With DFT-r2SCAN, we obtain for the (112̄0) surface plane of rhombohedral LuCsTe₂ in R3̄m (4.4 Å slab) a surface energy of 0.25 J/m².
With DFT-HSE06, we obtain for the point defect Ge(Bi) in hexagonal Bi₃Ca₅ in P6₃/mcm (substitution level 1/12) a substitution energy of 0.77 eV.